Calculated properties

Within WC, the (010) surface plane of strontium calcium sulfide (SrCa4S5) (C2/m) (8.1 Å film) (remark: doubtful: it includes the strain energy of another functional's geometry) is found to have an E_surf of 1.0 J/m^2. The (001) surface plane of potassium arsenide (KAs) (P2_12_12_1) (5.8 Å film) was studied in r²SCAN+D3(BJ), where its E_surf equals 0.3 J/m^2. Within HSE06, the Sc2SiSe(11-20) surface (R-3m) (11.3 Å film) (remark: doubtful: it includes the strain energy of another functional's geometry) is found to have an E_surf of 1.4 J/m^2. the Ba4P2O(110) surface (Cmce) (6.5 Å film) was studied in r2SCAN, where its E_surf equals 0.5 J/m^2. Within r2SCAN, the (100) surface plane of barium iridium rhodium phosphide (BaIrRhP2) (I-4m2) (7.8 Å film) (remark: doubtful: the cells may differ in a second way, such as a distortion that only some of them made, so their differences needn't come from the stated change) is found to have an E_surf of 0.9 J/m^2. the intermetallic Co2PtNi3(0001) surface (R-3m) (6.2 Å film) was studied in PET-OMat-S (machine-learned potential), where its E_surf equals 1.6 J/m^2. Within LDA, the MgPb3S2Se2(10-10) surface (R-3m) (4.7 Å film) (remark: doubtful: it includes the strain energy of another functional's geometry) is found to have an E_surf of 0.4 J/m^2. Within mBEEF, the (010) surface plane of indium aluminum sulfide (InAlS2) (Ima2) (4.5 Å film) (remark: doubtful: it includes the strain energy of another functional's geometry) is found to have an E_surf of 0.4 J/m^2. Within HISS, the intermetallic MgLaZnIn2(100) surface (I-4m2) (4.5 Å film) (remark: doubtful: it includes the strain energy of another functional's geometry) is found to have an E_surf of 0.9 J/m^2. Within r²SCAN+rVV10, the Sc6AsS5(010) surface (C2/m) (16.5 Å film) (remark: doubtful: it includes the strain energy of another functional's geometry) is found to have an E_surf of 1.3 J/m^2. the Ga2Si2O7(110) surface (C2/m) (14.5 Å film) was studied in PBEsol, where its E_surf equals 0.7 J/m^2. Within vdW-DF3-opt2, the (110) surface plane of platinum germanide (Pt8Ge) (I4/mmm) (11.7 Å film) (remark: doubtful: it includes the strain energy of another functional's geometry) is found to have an E_surf of 2.2 J/m^2. Within MACE-MPA-0 (machine-learned potential), the (110) surface plane of lithium yttrium sulfide (LiYS2) (I4_1/amd) (9.5 Å film) is found to have an E_surf of 0.9 J/m^2. The (001) surface plane of titanium tantalum carbide (Ti2Ta2C3) (C2/m) (15.5 Å film) was studied in HSE06 (remark: doubtful: it includes the strain energy of another functional's geometry), where its E_surf equals 2.4 J/m^2. Within r2SCAN, the (10-10) surface of CaAs (P-62m) (4.5 Å film) is found to have an E_surf of 0.9 J/m^2. Within vdW-DF2, the (11-20) surface plane of lanthanum palladium nickel antimonide (La2PdNiSb2) (P-6m2) (6.7 Å film) (remark: doubtful: it includes the strain energy of another functional's geometry) is found to have an E_surf of 0.9 J/m^2. The (001) surface plane of titanium tantalum boride (TiTaB3) (Cmcm) (10.7 Å film) was studied in MACE-MPA-0 (machine-learned potential), where its E_surf equals 3.5 J/m^2. Within PET-OMAD-S (machine-learned potential), the intermetallic Ir4PtAl5(110) surface (P4/mmm) (8.3 Å film) is found to have an E_surf of 1.8 J/m^2. Within HSE06, the (010) surface plane of gold indium antimonide (Au3In5Sb) (Imm2) (13.9 Å film) (remark: doubtful: it includes the strain energy of another functional's geometry) is found to have an E_surf of 0.6 J/m^2. Within PBEsol, the intermetallic PdZn3(100) surface (I4/mmm) (3.8 Å film) is found to have an E_surf of 1.3 J/m^2. Within SevenNet-l3i5+D3(BJ) (machine-learned potential), the (11-20) surface plane of lanthanum lutetium scandium oxide (La2LuScO6) (P3m1) (7.4 Å film) is found to have an E_surf of 1.1 J/m^2. The (001) surface plane of radium gold oxide (Ra2AuO3) (Immm) (6.7 Å film) was studied in r²SCAN+SOC, where its E_surf equals 0.5 J/m^2. the CaMgSi2P4(100) surface (I-4) (12.6 Å film) was studied in optB88-vdW (remark: doubtful: it includes the strain energy of another functional's geometry), where its E_surf equals 0.9 J/m^2. The (010) surface of Ag2SnTiS4 (Pmn21) (13.1 Å film) was studied in r²SCAN+D3(BJ), where its E_surf equals 0.3 J/m^2. Within r²SCAN+D3(BJ)-ATM, the (11-20) surface plane of lanthanum gold oxide (LaAuO) (R-3m) (10.1 Å film) is found to have an E_surf of 0.9 J/m^2. Within r2SCAN, the (110) surface of TiTa2NbC4 (P4mm) (4.4 Å film) is found to have an E_surf of 1.9 J/m^2. Within r²SCAN+rVV10, the (110) surface of CrIr5 (P4/mmm) (7.6 Å film) is found to have an E_surf of 3.4 J/m^2. the intermetallic Sc2HfCu(110) surface (P4/mmm) (4.4 Å film) was studied in HSEsol+SOC (remark: doubtful: it includes the strain energy of another functional's geometry), where its E_surf equals 1.3 J/m^2. Within HISS, the intermetallic Ba2Mg6Sn3(10-10) surface (P-62m) (15.1 Å film) (remark: doubtful: it includes the strain energy of another functional's geometry) is found to have an E_surf of 0.6 J/m^2. Within PET-OMAD-S (machine-learned potential), the intermetallic Y2Au(001) surface (Pnma) (13.3 Å film) is found to have an E_surf of 1.0 J/m^2. Within r2SCAN, the (100) surface of Hf2TaNbGe2 (Immm) (3.8 Å film) is found to have an E_surf of 2.4 J/m^2. The (001) surface plane of titanium vanadium silicide (TiVSi4) (C2/m) (21.2 Å film) was studied in SevenNet-l3i5 (machine-learned potential), where its E_surf equals 1.7 J/m^2.